Relaxed structures from a DFT study of Si on La's site next to Zr on La's site in La2O3 (P-3m1)

They can include metastable forms, forms that only their symmetry keeps from distorting, and reference structures, such as a clean host or a free molecule. Many lattices were held, and may come from another functional. Learned potentials proposed many of the starting structures, and made any amorphous part.

A supercell with the defect (46 La, 72 O, 1 Si and 1 Zr atoms, charge +1, net moment 1 μB), relaxed in HSE06:
120
Lattice="0 13.6321 0 11.8057 -6.816 0 0 -6.816 -12.254" pbc="T T T"
O 4.256 -7.02 -12.19
O 1.968 -3.035 -12.192
O 11.486 -0.204 -12.19
La 9.877 -7.945 -10.762
La 11.784 -4.507 -10.754
La 5.864 -1.128 -10.763
La 3.957 2.308 -10.755
La 1.968 5.688 -10.791
La 5.911 -7.949 -10.742
La 7.824 -4.596 -10.738
La 0.026 -4.515 -10.728
La 3.91 -4.515 -10.728
La 1.968 -1.104 -10.749
La 9.831 -1.133 -10.742
La 7.917 2.22 -10.737
O 7.947 -9.147 -10.181
O 9.814 -5.677 -10.153
O 7.795 -2.331 -10.181
O 5.927 1.139 -10.153
O 1.968 -5.691 -10.095
O 1.968 1.229 -10.127
O 0.02 4.542 -10.059
O 3.916 4.542 -10.059
O 11.782 -9.083 -10.034
O 5.851 -5.637 -10.007
O 3.96 -2.267 -10.034
O 9.891 1.179 -10.007
O 9.799 -7.953 -8.366
O 5.943 -1.137 -8.366
O 5.942 -7.957 -8.269
O 7.822 -4.53 -8.301
O 11.796 -4.542 -8.331
O 1.968 -1.084 -8.291
O 9.799 -1.141 -8.269
O 3.945 2.274 -8.33
O 7.92 2.285 -8.3
O 1.968 5.672 -8.313
O 0.069 -4.509 -8.163
O 3.867 -4.508 -8.164
La 9.811 -5.686 -7.679
La 7.846 -2.282 -7.675
La 11.789 -2.274 -7.677
La 5.929 1.13 -7.68
La 1.967 1.162 -7.693
La 3.952 4.542 -7.677
La 7.895 4.535 -7.675
La 11.784 -8.993 -7.615
La 5.87 -5.672 -7.616
La 3.957 -2.177 -7.617
La 9.872 1.144 -7.616
La 1.968 7.863 -7.649
O 11.51 -6.724 -6.244
O 4.232 0.091 -6.243
O 7.911 -6.787 -6.076
O 9.889 -3.469 -6.106
O 5.871 -3.329 -6.07
O 7.831 0.029 -6.074
O 1.967 3.318 -6.129
O 5.852 3.347 -6.106
O 9.87 3.488 -6.07
O 0.011 6.726 -6.112
O 3.925 6.727 -6.111
O 1.967 -2.997 -5.811
La 11.766 -4.606 -4.794
La 3.976 2.21 -4.795
La 9.792 -7.899 -4.641
La 7.892 -4.551 -4.571
La 3.951 -4.476 -4.571
La 9.888 -1.16 -4.575
La 5.95 -1.084 -4.642
La 7.849 2.264 -4.571
La 11.791 2.341 -4.571
La 1.968 5.65 -4.63
La 5.852 5.656 -4.574
Zr 1.968 -1.49 -4.412
O 1.968 0.745 -4.249
O 7.92 -2.278 -3.953
O 3.859 -2.097 -3.95
O 9.858 1.141 -3.952
O 7.821 4.538 -3.953
O 1.968 7.98 -4.049
O 5.884 7.956 -3.952
O 9.889 -5.614 -3.875
O 0.077 -2.097 -3.95
O 5.853 1.202 -3.876
O 0.009 4.415 -3.915
O 3.927 4.415 -3.916
Si 1.968 0.997 -2.572
O 0.592 1.846 -2.3
O 3.344 1.847 -2.3
O 1.969 5.738 -2.265
O 5.942 -1.166 -2.244
O 11.796 2.321 -2.203
O 9.799 5.65 -2.243
O 3.945 9.136 -2.204
O 7.885 -4.551 -2.132
O 9.879 -1.153 -2.129
O 1.968 -0.592 -2.133
O 7.856 2.265 -2.132
O 5.863 5.663 -2.128
La 1.968 7.987 -1.579
La 9.922 -5.743 -1.482
La 7.864 -2.272 -1.546
La 3.939 -2.183 -1.481
La 5.818 1.073 -1.482
La 9.844 1.147 -1.518
La 0.093 4.494 -1.51
La 3.842 4.492 -1.511
La 7.877 4.543 -1.546
La 11.802 4.634 -1.481
La 5.896 7.964 -1.518
O 10.147 -3.575 -0.131
O 5.829 -3.373 -0.051
O 5.594 3.241 -0.132
O 1.968 10.433 -0.088
O 7.774 0.031 -0.014
O 9.912 3.442 -0.05
O 0.034 6.793 -0.04
O 3.901 6.796 -0.039
O 7.968 6.848 -0.014
